Simulation summary

According to r2SCAN+rVV10 with HSE06 band edges, InGaAs2(100) [zincblende (110)]/CuInS2(101) has a band offset VBM(InGaAs2) − VBM(CuInS2) of 0.340 eV and a band offset CBM(InGaAs2) − CBM(CuInS2) of -0.289 eV.
At the r2SCAN+rVV10 with HSE06 band edges level, Ag2O3(010)/triclinic HfZrO4(001) [baddeleyite (001)] shows a band offset VBM(Ag2O3) − VBM(HfZrO4) of 0.138 eV and a band offset CBM(Ag2O3) − CBM(HfZrO4) of -3.53 eV.
According to r2SCAN+rVV10 with HSE06 band edges, TiNiSn(110)/ZnAl2O4(110) has a band offset VBM(TiNiSn) − VBM(ZnAl2O4) of 3.21 eV and a band offset CBM(TiNiSn) − CBM(ZnAl2O4) of -2.23 eV.
According to r2SCAN+rVV10 with HSE06 band edges, I4/mcm Ba3SiO5(001) on Pca21 ZrO2(100) has a band offset VBM(Ba3SiO5) − VBM(ZrO2) of 1.82 eV and a band offset CBM(Ba3SiO5) − CBM(ZrO2) of 1.26 eV.
According to r2SCAN+rVV10 with HSE06 band edges, cubic CdSe(111)A/Sb2Te3(0001) has a band offset VBM(CdSe) − VBM(Sb2Te3) of -0.293 eV and a band offset CBM(CdSe) − CBM(Sb2Te3) of 0.886 eV.
According to r2SCAN+rVV10 with HSE06 band edges, SnO2(100)/tetragonal BaTiO3(110) has a band offset VBM(SnO2) − VBM(BaTiO3) of -0.594 eV and a band offset CBM(SnO2) − CBM(BaTiO3) of -1.03 eV.
According to r2SCAN+rVV10 with HSE06 band edges, InN(11-20)/NaBr(100) has a band offset VBM(InN) − VBM(NaBr) of 1.88 eV and a band offset CBM(InN) − CBM(NaBr) of -2.78 eV.
At the r2SCAN+rVV10 with HSE06 band edges level, P63/mmc InGaO3(10-12) on I4/mmm CaO2(001) shows a band offset VBM(InGaO3) − VBM(CaO2) of -1.29 eV and a band offset CBM(InGaO3) − CBM(CaO2) of -3.11 eV.
According to r2SCAN+rVV10 with HSE06 band edges, cubic ZrO2(111)/YI3(0001) has a band offset VBM(ZrO2) − VBM(YI3) of -0.537 eV and a band offset CBM(ZrO2) − CBM(YI3) of 1.08 eV.
At the r2SCAN+rVV10 with HSE06 band edges level, MgF2(100)/CsHgF3(100) shows a band offset VBM(MgF2) − VBM(CsHgF3) of -2.59 eV and a band offset CBM(MgF2) − CBM(CsHgF3) of 4.71 eV.
At the r2SCAN+rVV10 with HSE06 band edges level, Cu2WS4(001)/ZnO(11-20) shows a band offset VBM(Cu2WS4) − VBM(ZnO) of -0.190 eV and a band offset CBM(Cu2WS4) − CBM(ZnO) of -0.410 eV.
At the r2SCAN+rVV10 with HSE06 band edges level, cubic ZnS(110)/Cs2S3(010), fit 2 shows a band offset VBM(ZnS) − VBM(Cs2S3) of -1.13 eV and a band offset CBM(ZnS) − CBM(Cs2S3) of -0.141 eV.
At the r2SCAN+rVV10 with HSE06 band edges level, CaNb2O6(100)/CuBSe2(101) shows a band offset VBM(CaNb2O6) − VBM(CuBSe2) of -2.95 eV and a band offset CBM(CaNb2O6) − CBM(CuBSe2) of -0.0128 eV.
At the r2SCAN+rVV10 with HSE06 band edges level, P-4m2 Si3Ge(210) [diamond structure (310)] on I-42d CdSiAs2(110) shows a band offset VBM(Si3Ge) − VBM(CdSiAs2) of 0.604 eV and a band offset CBM(Si3Ge) − CBM(CdSiAs2) of -0.0247 eV.
At the r2SCAN+rVV10 with HSE06 band edges level, ZnF2(100)/SrTiO3(110) shows a band offset VBM(ZnF2) − VBM(SrTiO3) of -1.89 eV and a band offset CBM(ZnF2) − CBM(SrTiO3) of 0.930 eV.
At the r2SCAN+rVV10 with HSE06 band edges level, AgGaTe2(103)/AlNbO4(001), fit 2 shows a band offset VBM(AgGaTe2) − VBM(AlNbO4) of 3.52 eV and a band offset CBM(AgGaTe2) − CBM(AlNbO4) of -0.533 eV.
At the r2SCAN+rVV10 with HSE06 band edges level, rhombohedral MoS2(0001)/cubic HfO2(111) shows a band offset VBM(MoS2) − VBM(HfO2) of 2.23 eV and a band offset CBM(MoS2) − CBM(HfO2) of -1.79 eV. As measured, the interface of HfO2 with MoS2 has a conduction band offset of 1.52 eV (HfO2's edge is the higher, monolayer MoS2).
At the r2SCAN+rVV10 with HSE06 band edges level, KMgF3(110)/CuInS2(110) shows a band offset VBM(KMgF3) − VBM(CuInS2) of -5.44 eV and a band offset CBM(KMgF3) − CBM(CuInS2) of 3.17 eV.
At the r2SCAN+rVV10 with HSE06 band edges level, orthorhombic perovskite BaTiO3(100)/Cu2CdSiTe4(001) shows a band offset VBM(BaTiO3) − VBM(Cu2CdSiTe4) of -2.85 eV and a band offset CBM(BaTiO3) − CBM(Cu2CdSiTe4) of -0.477 eV.
According to r2SCAN+rVV10 with HSE06 band edges, ZnSe(110)/Hg2GeSe4(001), fit 2 has a band offset VBM(ZnSe) − VBM(Hg2GeSe4) of -0.377 eV and a band offset CBM(ZnSe) − CBM(Hg2GeSe4) of 0.844 eV.
At the r2SCAN+rVV10 with HSE06 band edges level, P21/m Bi2In4S9(001) on I-42d CuInS2(110) shows a band offset VBM(Bi2In4S9) − VBM(CuInS2) of -0.718 eV and a band offset CBM(Bi2In4S9) − CBM(CuInS2) of 0.398 eV.
According to r2SCAN+rVV10 with HSE06 band edges, SnSb2Te4(0001)/Si(100), fit 4 has a band offset VBM(SnSb2Te4) − VBM(Si) of 0.665 eV and a band offset CBM(SnSb2Te4) − CBM(Si) of -0.232 eV.
According to r2SCAN+rVV10 with HSE06 band edges, cubic C(100)/Au2O3(110) has a band offset VBM(C) − VBM(Au2O3) of 0.470 eV and a band offset CBM(C) − CBM(Au2O3) of 3.27 eV.
At the r2SCAN+rVV10 with HSE06 band edges level, ZnTe(100)/Ge(100) shows a band offset VBM(ZnTe) − VBM(Ge) of -1.12 eV and a band offset CBM(ZnTe) − CBM(Ge) of 0.245 eV. Experiment gives the interface of Ge with ZnTe a valence band offset of 0.98 eV (Ge's edge is the higher) and a conduction band offset of 0.64 eV (ZnTe's edge is the higher, amorphous Ge on cleaved ZnTe, photoemission).
According to r2SCAN+rVV10 with HSE06 band edges, CuInS2(110)/AlAs(110) has a band offset VBM(CuInS2) − VBM(AlAs) of -0.0969 eV and a band offset CBM(CuInS2) − CBM(AlAs) of -0.888 eV.
At the r2SCAN+rVV10 with HSE06 band edges level, P4/nmm CaHI(001) on Pm-3m SrTiO3(100) shows a band offset VBM(CaHI) − VBM(SrTiO3) of -0.197 eV and a band offset CBM(CaHI) − CBM(SrTiO3) of 0.382 eV.
According to r2SCAN+rVV10 with HSE06 band edges, ErNiSb(110)/La2Hf2O7(110) (remark: 4f levels left out) has a band offset VBM(ErNiSb) − VBM(La2Hf2O7) of 4.40 eV and a band offset CBM(ErNiSb) − CBM(La2Hf2O7) of -1.11 eV.
At the r2SCAN+rVV10 with HSE06 band edges level, ZrSe3(001)/CaZn2As2(0001) shows a band offset VBM(ZrSe3) − VBM(CaZn2As2) of -0.499 eV and a band offset CBM(ZrSe3) − CBM(CaZn2As2) of -0.766 eV.
At the r2SCAN+rVV10 with HSE06 band edges level, PbZrO3(100)/CdTe(110) shows a band offset VBM(PbZrO3) − VBM(CdTe) of -0.372 eV and a band offset CBM(PbZrO3) − CBM(CdTe) of 1.87 eV.
At the r2SCAN+rVV10 with HSE06 band edges level, ZnV2O6(001)/SiGe(110) shows a band offset VBM(ZnV2O6) − VBM(SiGe) of -2.86 eV and a band offset CBM(ZnV2O6) − CBM(SiGe) of -0.283 eV.
According to r2SCAN+rVV10 with HSE06 band edges, cubic GeTe(100)/Ba2SnO4(001) has a band offset VBM(GeTe) − VBM(Ba2SnO4) of 4.41 eV and a band offset CBM(GeTe) − CBM(Ba2SnO4) of 0.273 eV.
At the r2SCAN+rVV10 with HSE06 band edges level, BaSb2O6(11-20)/SrMg2N2(10-11) shows a band offset VBM(BaSb2O6) − VBM(SrMg2N2) of -2.90 eV and a band offset CBM(BaSb2O6) − CBM(SrMg2N2) of -0.978 eV.